First-principles data

A Fe substitutional on Si (FeSi) in beta-trisilicon tetranitride (charge 0, spin 2, about Cs symmetry, nucleus: Fe with 4 N at 1.81 to 1.86 Å, part of the defect and with the most spin) was studied in r²SCAN on HSE06 geometries (remark: transition-metal guests' couplings missed their lab check; the ground state is unsure; the orbital term is left out, and may be large), where its isotropic ⁵⁷Fe hyperfine coupling a equals -10.4 MHz and its axial ⁵⁷Fe hyperfine coupling b (A∥ = a + 2b) equals -3.73 MHz.
Within r²SCAN+rVV10, (0001)-oriented wurtzite GaN between short-circuited (110)-oriented NiAl electrodes (film thickness 8 cation planes, CsCl-structured NiAl strained in-plane to match the film, atomically sharp interfaces, single-domain state) (remark: the same calculation in HSE06 missed its lab check; a band edge is near the Fermi level in r2SCAN+rVV10, so carriers may spill into the film; in GaN, electron barriers came out too high and hole barriers too low) is found to have an electron barrier (interface that the polarization points away from) of 0.29 eV, an electron barrier (interface that the polarization points toward) of 1.15 eV, a hole barrier (interface that the polarization points away from) of 2.02 eV and a hole barrier (interface that the polarization points toward) of 1.16 eV.
Within HSE06, Cu in an interstitial position (Cu<sub>i</sub>) in alpha-aluminum(III) oxide (space group #167) (charge +2, spin 1/2, about Ci symmetry, nucleus: O with 4 Al at 1.84 to 2.00 Å, 4.61 Å from the atom with the most spin, mean of 4 alike) is found to have an isotropic ¹⁷O hyperfine coupling a of -0.96 MHz, an axial ¹⁷O hyperfine coupling b (A∥ = a + 2b) of -0.50 MHz, a quadrupole coupling eQVzz/h of ¹⁷O of 2.43 MHz, a field-gradient asymmetry η of 0.53, a net spin on the atom (in its Voronoi cell) of 0.002 electrons and a net p spin on the atom (in its PAW sphere) of 0.002 electrons.
Within r²SCAN+rVV10, one NH3 molecule in hydrogenated amorphous silicon carbonitride (SiCN:H) with 21% H (modelled as Si46N32C26H28) (at one cell's lowest site, centred 0.46 Å from the nearest atom of the undisturbed glass, closest contact H to N 1.43 Å, at rest) (remark: the glass is a bond-switching model; bonds of the glass change; for the intact gas, which may also react with the glass; counted from a lower form of the glass) is found to have a harmonic wavenumber of the guest with the glass held still (highest mode) of 3410 cm-1, a harmonic wavenumber of the guest with the glass held still (2nd highest mode) of 3250 cm-1, a harmonic wavenumber of the guest with the glass held still (3rd highest mode) of 1690 cm-1, a harmonic wavenumber of the guest with the glass held still (4th highest mode) of 1520 cm-1, a harmonic wavenumber of the guest with the glass held still (5th highest mode) of 1440 cm-1 and a harmonic wavenumber of the guest with the glass held still (6th highest mode) of 1180 cm-1.
Within LAK on r²SCAN geometries, an O atom (bonded to 1 In and 3 Zn; 3.99 Å from the defect) at an O vacancy holding one H (charge -1; as H on metal; the missing O was bonded to 3 In and 1 Zn; nearest metals In at 1.7 Å, Zn at 2.0 Å, Zn at 2.2 Å, Zn at 2.7 Å and Zn at 3.0 Å) in a-In-Zn-O (cation ratio In:Zn = 1:3) (remark: such values missed their lab check; a learned potential made the glass; it may ionize in a larger cell; metals trap two of the electrons, and in HSE06 such forms are almost never as stable as charge +1; the sign means little, as η is near 1) is found to have a quadrupole coupling C_Q of ¹⁷O of -1.26 MHz.
An N atom (bonded to 2 C and Si) of intact adsorbed SiH(NMe2)3 on clean Rh(111) surface (adsorbed at an areal density of 1.01/nm²) was studied in RPBE ΔSCF on r²SCAN+rVV10 geometries (remark: not checked against measurements; partly dissociated, with a bond stretched by over 18%; at best metastable, as a reacted form is lower), where its core-level N 1s binding-energy shift (relative to N bonded to 2 C and Si in gaseous SiH(NMe2)3, after adding the adsorbate-free surface's work function) equals -0.84 eV.
H<sub>3</sub>PO<sub>4</sub> attack on a GaCl<sub>2</sub>(H<sub>2</sub>O)-NH<sub>2</sub> cluster representing GaN with Ga–N bond rupture in aqueous medium (3 additional explicit water molecules, 1 M etchant, pathway in which the metal first binds the incoming group) was studied in ωB97M-V/SMD//B3LYP-D4 (remark: this method missed its lab check; includes the metal's uptake of water; the metal may hold too few waters), where its Gibbs energy of the reactant complex relative to the separated reactants (25 °C) equals 22.9 kJ/mol, its Gibbs energy of the intermediate relative to the separated reactants (with the bond whole and a new group other than water on the metal, 25 °C) equals -7.5 kJ/mol, its Gibbs energy of the second transition state relative to the separated reactants (Ga-N breaks, 25 °C) equals 51.9 kJ/mol and its Gibbs energy of the product complex relative to the separated reactants (25 °C) equals -14.0 kJ/mol.
the gas-phase formation of TaHF<sub>4</sub> and SiF(CH<sub>3</sub>)<sub>3</sub> from TaF<sub>5</sub> and SiH(CH<sub>3</sub>)<sub>3</sub> via ligand exchange was studied in transition-state theory with Eckart tunneling on ωB97M-V//ωB97X-D3(BJ) (remark: not checked against measurements), where its log10 of the reaction probability per collision (100 °C, high-pressure limit) equals -11.2, its log10 of the reaction probability per collision (200 °C, high-pressure limit) equals -10.0, its log10 of the reaction probability per collision (300 °C, high-pressure limit) equals -9.1 and its log10 of the reaction probability per collision (400 °C, high-pressure limit) equals -8.5.
Within r²SCAN on HSE06 geometries, B on Si's site next to F on O's site in alpha-quartz SiO2 (space group P3221) (charge -1, spin 1/2, about C1 symmetry, nucleus: O with 2 Si at 1.60 to 1.65 Å, 1.65 Å from the atom with the most spin, the lower in isotropic coupling's size of 2 such) (remark: this charge is never the stable one) is found to have a quadrupole coupling eQVzz/h of ¹⁷O of -5.37 MHz and a net spin on the atom (in its Voronoi cell) of 0.038 electrons.
(cyclopentadienyl)tris(dimethylamido)hafnium adsorbed on a full inhibitor layer of 2,2,6,6-tetramethyl-3,5-heptanedione (enol) (bound by Hthd → C11H19O2* + ½ H2; 1.9 per nm²) on clean Ru(0001) surface (1.57 nm² supercell) was studied in optB88-vdW//r²SCAN+rVV10 (remark: not checked against measurements), where its molecular adsorption energy (negative if bound) equals -0.88 eV.
Within PBE0-D3(BJ)//ωB97X-D3(BJ), gaseous CaCl2 (name: calcium dichloride) (remark: not checked against measurements) is found to have a vertical ionization energy of 10.28 eV, an adiabatic ionization energy of 9.53 eV, a vertical electron affinity of 0.88 eV, an adiabatic electron affinity of 1.12 eV and an anion vertical detachment energy of 1.36 eV.
Within PBEsol, F hopping between interstitial positions in α-quartz germanium(IV) oxide (path: the lowest for long-range travel along one line, charge -1) (remark: not checked against measurements) is found to have a migration barrier of 0.26 eV.
near-interfacial V_O in an amorphous Al<sub>2</sub>O<sub>3</sub>/InGaZnO<sub>4</sub> bilayer, both layers amorphous (z = 3.2 Å into a-Al<sub>2</sub>O<sub>3</sub> (z = 0 at interface 1), bonding neighbors: 4 Al) was studied in HSE06 (remark: one site in one model; one charge is only metastable; this method missed its lab check; includes rebonding), where its vertical level above valence band of amorphous InGaZnO4 (charge 0 to +1) equals 1.63 eV, its relaxation energy after the vertical transition (charge 0 to +1) equals 1.81 eV and its mass-weighted displacement ΔQ between the charge states (+1/0) equals 5.3 amu^½ Å.
the gas-phase formation of MoO(CH<sub>3</sub>O)F<sub>3</sub> and HF from MoOF<sub>4</sub> and CH<sub>3</sub>OH by protonolysis was studied in transition-state theory with Eckart tunneling on PBE0-D3(BJ)//ωB97X-D3(BJ) (remark: the same calculation in ωB97M-V missed its lab check on rates), where its log10 of the rate constant in cm³ molecule⁻¹ s⁻¹ (100 °C, high-pressure limit) equals -15.2, its log10 of the rate constant in cm³ molecule⁻¹ s⁻¹ (200 °C, high-pressure limit) equals -14.9, its log10 of the rate constant in cm³ molecule⁻¹ s⁻¹ (300 °C, high-pressure limit) equals -14.7 and its log10 of the rate constant in cm³ molecule⁻¹ s⁻¹ (400 °C, high-pressure limit) equals -14.6.
An H atom (neighbours Ga at 1.58 Å (which has 3 O); nearest O at 2.45 and 2.64 Å) at an O vacancy holding one H (charge 0; as H on metal; the missing O was bonded to 2 Ga and 1 Zn; nearest metals Ga at 1.6 Å, Zn at 2.1 Å, Ga at 2.3 Å, Ga at 3.1 Å and Zn at 3.1 Å) in amorphous In-Ga-Zn oxide (In:Ga:Zn = 1:2:1) was studied in LAK on r²SCAN geometries (remark: a learned potential made the glass; this form is never the stable one in HSE06), where its net s spin on the atom (in its PAW sphere) equals 0.009 electrons.
A Ga atom (bonded to 4 O; 3.80 Å from the defect) at interstitial H (charge -1; as H on metal; nearest metals Zn at 1.7 Å, Zn at 1.7 Å, Ga at 3.3 Å, Zn at 3.5 Å and In at 3.7 Å) in amorphous InGaZnO4 of low density (5.53 g/cm³) was studied in r2SCAN (remark: not checked against measurements; a learned potential made the glass; usually not the lowest form at this charge; without the cell's charged background, about 0.2 eV higher per unit of positive charge; with the core hole its sign may differ), where its initial-state Ga 1s binding-energy shift (relative to its element's mean in the defect-free film) equals -0.68 eV and its initial-state Ga 1s binding-energy shift (relative to the same atom without the defect) equals 0.00 eV.